formula  symmetry  system  functional  remark  result
GeInSbS4  I-4m2  -  optB88-vdW  -  density of states N(E) averaged over approximately E_F ± 0.2 eV 0.101 states/eV per atom
InBiS2  P-6m2  external pressure of 3 GPa  AM05  doubtful  density of states N(E) averaged over approximately E_F ± 0.2 eV 0.258 states/eV per atom
B1 silicon carbide  -  -  WC  -  density of states N(E) averaged over approximately E_F ± 0.2 eV 0.143 states/eV per atom
NbPt3  Pm-3m  -  DFT (PBEsol)  -  density of states N(E) averaged over approximately E_F ± 0.2 eV 1.341 states/eV per atom; mean carrier speed at the Fermi energy 2.550 10⁵ m/s; arithmetic mean of the Voigt and Reuss shear moduli 89.98 GPa; modulus of elasticity (Hill average) 243.9 GPa; second-order elastic constant C11 385.8 GPa; second-order elastic constant C12 228.7 GPa
AgSn2  I4/mmm  -  RPBE  -  density of states N(E) averaged over approximately E_F ± 0.2 eV 0.402 states/eV per atom; mean carrier speed at the Fermi energy 9.743 10⁵ m/s
AlB2-type ScB2  P6/mmm  -  DFT (PBEsol)  -  density of states N(E) averaged over approximately E_F ± 0.2 eV 0.307 states/eV per atom; mean carrier speed at the Fermi energy 6.063 10⁵ m/s
B2 AuZn  Pm-3m  -2% biaxial strain in the (001) plane  AM05  -  density of states N(E) averaged over approximately E_F ± 0.2 eV 0.228 states/eV per atom; mean carrier speed at the Fermi energy 14.88 10⁵ m/s; strain energy per atom 0.880 meV/atom; average in-plane stress (tensile positive) -0.971 GPa
TaW7  P2/m  -  DFT (PBEsol)  -  density of states N(E) averaged over approximately E_F ± 0.2 eV 0.401 states/eV per atom
niobium diselenide (NbSe2)  -  sheet, uniaxial strain of +3% parallel to the shortest primitive vector, no Poisson relaxation  DFT (PBE)  -  density of states N(E) averaged over approximately E_F ± 0.2 eV 0.692 states/eV per atom; strain energy per atom 5.648 meV/atom; uniaxial membrane stress (negative in compression) 1.883 N/m
δ1-molybdenum mononitride  -  -  LAK  -  density of states N(E) averaged over approximately E_F ± 0.2 eV 0.517 states/eV per atom; mean carrier speed at the Fermi energy 6.621 10⁵ m/s
InGa2PBi2  P3m1  -  PBE+D3(BJ)  -  density of states N(E) averaged over approximately E_F ± 0.2 eV 0.168 states/eV per atom
CoNiSi2  Pmc2_1  -  DFT (PBE)  -  density of states N(E) averaged over approximately E_F ± 0.2 eV 0.337 states/eV per atom
MoTaS3Se  P3m1  in the MoReS3Se lattice  PBE+D3(BJ)  -  density of states N(E) averaged over approximately E_F ± 0.2 eV 0.407 states/eV per atom
rock-salt YSb  Fm-3m  -  PW91  -  density of states N(E) averaged over approximately E_F ± 0.2 eV 0.144 states/eV per atom
YPb3  Pm-3m  -  DFT (PBE)  -  density of states N(E) averaged over approximately E_F ± 0.2 eV 0.621 states/eV per atom; mean carrier speed at the Fermi energy 6.195 10⁵ m/s; arithmetic mean of the Voigt and Reuss shear moduli 9.72 GPa; modulus of elasticity (Hill average) 27.36 GPa; second-order elastic constant C11 53.77 GPa; second-order elastic constant C12 46.45 GPa
Mo2Ni  Fm-3m  at 3 GPa  DFT (r2SCAN)  -  density of states N(E) averaged over approximately E_F ± 0.2 eV 1.203 states/eV per atom; mean carrier speed at the Fermi energy 3.627 10⁵ m/s